{"formula": "monoclinic ZrO2", "sg": "P21/c", "case": "Cl on O's site next to Nb on Zr's site, charge 0, spin 1, on the O site with 3 Zr at a mean 2.09 Å, about C1 symmetry, nucleus: Cl with 1 Nb at 2.36 Å, 2 Zr at 2.44 to 2.62 Å and 3 O at 2.65 to 2.71 Å, part of the defect, 2.36 Å from the atom with the most spin", "xc": "HSE06", "³⁵Cl NQCC [MHz]": 10.6, "asymmetry parameter of the electric-field-gradient (EFG) tensor": 0.89, "site spin magnetisation (Voronoi-cell integration) [electrons]": 0.053, "s-projected spin magnetization within the atom's PAW sphere [electrons]": -0.001, "p-orbital spin population in the atom's PAW sphere [electrons]": -0.006, "d-projected spin magnetization within the atom's PAW sphere [electrons]": 0.016}